Calculated properties

According to PET-OMat-S (machine-learned potential), CrHfC2 (P4/mmm, No. 123) (remark: not the ground state) has a lowest optical phonon at the zone centre (negative if imaginary) of -179.1 cm⁻¹. At the DFT-r2SCAN level, TiW2HfO8 (Cmm2, No. 35) (+0.75% biaxial strain in the (001) plane) shows a density of states within about 0.4 eV of the Fermi level of 0.372 states/eV per atom. According to DFT (LDA), Bi2GaIn (R3m, No. 160) (+0.8% biaxial strain in the (0001) plane) has a density of states within about 0.2 eV of the Fermi level of 0.125 states/eV per atom, an energy relative to the unstrained cell of 0.976 meV/atom and a mean in-plane stress, positive in tension of 0.608 GPa. At the DFT-r2SCAN level, PbCdZn2 (F-43m, No. 216) shows a mean Fermi velocity of 10.17 10⁵ m/s. At the DFT-PBEsol level, Li3Mn2La (P6/mmm, No. 191) (+1.2% uniaxial strain along [1-100]) shows a volume of 19 Å³/atom. At the GFN1-xTB (tight binding) level, ZnGa6SiN8 (Pm) shows a volume of 13 Å³/atom. At the DFT-PBE level, Pt2Mn3W3 (P-6m2, No. 187) (remark: doubtful: it includes the strain energy of another functional's geometry) shows a formation energy of 0.0 eV/atom. According to DFT-PBEsol, Co2CeCaO6 (R32, No. 155) (at 2 GPa) has a volume of 10 Å³/atom. At the DFT-PBE level, LaOs4Sb12 (Im-3) shows a density of states within about 0.4 eV of the Fermi level of 0.323 states/eV per atom. According to revPBE, TaAu7 (Im-3m) (remark: without LO-TO splitting) has a highest zone-center phonon of 130 cm-1. At the PBE+D3(BJ) level, SnSiO4 (I4_1md, No. 109) (+0.5% uniaxial strain along [001]) shows a calculated band gap of 1.9 eV. At the vdW-DF2 level, SiPS3 (Pc, No. 7) shows a hole mass (harmonic mean over directions) of 1.725 m_e. At the DFT (LDA) level, L11 PtCu (R-3m) (-0.5% biaxial strain in the (0001) plane) shows a volume of 13 Å³/atom. At the PBE+U level, GdPdGa (Pbcm) shows a magnetic moment of 2.5 μB/atom. According to SevenNet-l3i5 (machine-learned potential), TiWCN (P-3m1, No. 164) (+1.5% biaxial strain in the (0001) plane, other dimensions held) has an energy relative to the unstrained cell of 10.04 meV/atom and a mean in-plane stress, positive in tension of 9.992 GPa. According to SevenNet-l3i5 (machine-learned potential), RuPb2 (P42/mnm) has a volume of 26 Å³/atom.